Be2CdTe3 (space group No. 139) was studied in r2SCAN, where its calculated density equals 6.165 g cm⁻³, its nearest-neighbor distance averaged over all atoms equals 2.615 Å, its lattice parameter along the a axis equals 4.030 Å, its lattice parameter c equals 17.02 Å and its average Be-site bond length (6 nearest neighbors) equals 2.814 Å.
Within r2SCAN, PbGe3 (space group No. 122) is found to have a calculated density of 6.552 g cm⁻³, a nearest-neighbor distance averaged over all atoms of 2.541 Å, a lattice parameter along the a axis of 6.018 Å, a lattice parameter c of 11.90 Å and an average Pb-site bond length (4 nearest neighbors) of 2.724 Å.
Within PBEsol, MgMnZn2N (space group No. 123) (remark: not the ground state) is found to have a calculated density of 5.434 g cm⁻³, a nearest-neighbor distance averaged over all atoms of 2.179 Å, a lattice parameter along the a axis of 4.242 Å, a lattice parameter c of 3.805 Å and an average Zn-site bond length (2 nearest neighbors) of 2.121 Å.
Within PBEsol, MnRuRhGe (space group F-43m) (-3% biaxial strain in the (001) plane) is found to have a calculated density of 10.63 g cm⁻³, a nearest-neighbor distance averaged over all atoms of 2.565 Å, a minimum first-shell distance around Ru of 2.565 Å, a distance from ruthenium to the furthest atom in its first coordination sphere of 2.565 Å and a strain along the (001) plane normal of 3.906 %.
Within r2SCAN, GeSnTe2 (space group P4/mmm) is found to have a calculated density of 6.276 g cm⁻³, a nearest-neighbor distance averaged over all atoms of 3.091 Å, a lattice parameter along the a axis of 4.372 Å, a lattice parameter c of 6.182 Å and an average Ge-site bond length (6 nearest neighbors) of 3.091 Å.
Within PBEsol, MnPt3Pd (space group No. 44) (remark: not the ground state) is found to have a calculated density of 17.00 g cm⁻³, a nearest-neighbor distance averaged over all atoms of 2.702 Å, a lattice parameter along the a axis of 2.767 Å, a lattice parameter b of 3.804 Å, a lattice parameter c of 13.86 Å and an average Pt-site bond length (12 nearest neighbors) of 2.745 Å.
TlMnF3 (space group No. 221) (-1% uniaxial strain along [001]) was studied in PBEsol, where its calculated density equals 7.081 g cm⁻³, its nearest-neighbor distance averaged over all atoms equals 2.270 Å, its minimum first-shell distance around Tl equals 2.965 Å, its distance from thallium to the furthest atom in its first coordination sphere equals 2.984 Å and its average Poisson strain equals 0.325 %. Measurements on unstrained TlMnF3 (cubic perovskite, Pm-3m) find a density of 6.79 g/cm³.
Within r2SCAN, Sr2HgSn (space group No. 123) (P4/mmm order with 67% unlike pairs) is found to have a calculated density of 6.298 g cm⁻³ and a nearest-neighbor distance averaged over all atoms of 3.486 Å.
SrPb5Se6 (space group No. 12) was studied in HSE06, where its calculated density equals 7.451 g cm⁻³, its nearest-neighbor distance averaged over all atoms equals 3.090 Å, its lattice parameter along the a axis equals 7.580 Å, its lattice parameter b equals 13.14 Å, its lattice parameter c equals 7.583 Å and its conventional unit cell angle β equals 109.5 deg.
ZrIrSb (space group No. 189) was studied in r2SCAN, where its calculated density equals 11.42 g cm⁻³, its nearest-neighbor distance averaged over all atoms equals 2.689 Å, its lattice parameter along the a axis equals 7.117 Å, its lattice parameter c equals 4.031 Å and its average Sb-site bond length (4 nearest neighbors) equals 2.707 Å.
Within r2SCAN, Co3Ni3Cu (space group No. 8) is found to have a calculated density of 9.204 g cm⁻³, a nearest-neighbor distance averaged over all atoms of 2.446 Å, a lattice parameter along the a axis of 8.283 Å, a lattice parameter b of 2.459 Å, a lattice parameter c of 7.419 Å and a conventional unit cell angle β of 96.17 deg.
Fe3CoPt4 (space group No. 12) was studied in PBEsol, where its calculated density equals 15.71 g cm⁻³, its nearest-neighbor distance averaged over all atoms equals 2.640 Å, its lattice parameter along the a axis equals 8.329 Å, its lattice parameter b equals 3.788 Å, its lattice parameter c equals 7.575 Å and its conventional unit cell angle β equals 117.1 deg.
Within r2SCAN, TaMo6Cr (space group No. 8) is found to have a calculated density of 10.89 g cm⁻³, a nearest-neighbor distance averaged over all atoms of 2.668 Å, a lattice parameter along the a axis of 10.86 Å, a lattice parameter b of 8.865 Å, a lattice parameter c of 7.685 Å and a conventional unit cell angle β of 90.05 deg.
Hf4GaGeC2 (space group P-6m2) was studied in r2SCAN, where its calculated density equals 11.46 g cm⁻³, its nearest-neighbor distance averaged over all atoms equals 2.421 Å, its lattice parameter along the a axis equals 3.284 Å, its lattice parameter c equals 13.66 Å and its average Hf-site bond length (3 nearest neighbors) equals 2.267 Å.
Within r²SCAN+rVV10, Cs2HfBr5I (space group No. 107) is found to have a calculated density of 4.923 g cm⁻³, a nearest-neighbor distance averaged over all atoms of 2.911 Å, a lattice parameter along the a axis of 7.747 Å, a lattice parameter c of 10.91 Å and an average Cs-site bond length (14 nearest neighbors) of 3.992 Å.
PbPtO4 (space group I41md) was studied in HSE06, where its calculated density equals 10.56 g cm⁻³, its nearest-neighbor distance averaged over all atoms equals 2.011 Å, its lattice parameter along the a axis equals 6.681 Å, its lattice parameter c equals 6.571 Å and its average Pb-site bond length (6 nearest neighbors) equals 2.133 Å.